Simulation summary

DFT-r2SCAN predicts that a H interstitial (H<sub>i</sub>) in AlAs (charge +1, Cs but nearly C3v symmetry, atom: the defect's H, with 1 As and 1 Al as neighbours) has a bond angle As-H-Al of 177 degrees.